compound, symmetry, case, method, calculated E_g [eV]
HgZn3S4, P3m1, -0.75% biaxial strain in the (0001) plane, PW91, 0.76